Computed values

r2SCAN+rVV10 on rev-vdW-DF2 geometries run on (0001) plane of low quartz (α-SiO2) with a silanol number of 9.7 OH/nm² (all geminal), ordered monolayer of the silanetriol C6H7F9O3Si (O-H* + R-Si(OH)3 → O-Si(OH)2R* + H2O, R = 1H,1H,2H,2H-perfluorohexyl) (remark: not checked against measurements; the silanes aren't cross-linked; a small difference, which magnifies errors) finished: reaction energy per added molecule (on going from 2.44 to 3.25 per nm², negative if favourable) = -0.6 eV
B2GP-PLYP-D3(BJ)//ωB97X-D3(BJ) run on gaseous CoBr2, name: cobalt dibromide (remark: not checked against measurements; a ground state's spin is unsure) finished: adiabatic ionization energy = 10.04 eV